r2SCAN run on rhombohedral Fe6RhPd12 [R-3, no. 148] finished: magnetisation μ_0M = 1.06 T, degree of spin polarisation at the Fermi energy = -59 %
r2SCAN run on orthorhombic LaCu10Ag [Pmmm, no. 47] finished: CIELAB lightness L* = 81, a* coordinate in CIELAB color space = 3, b* (CIELAB color) = 6, metric chroma C*_ab = 7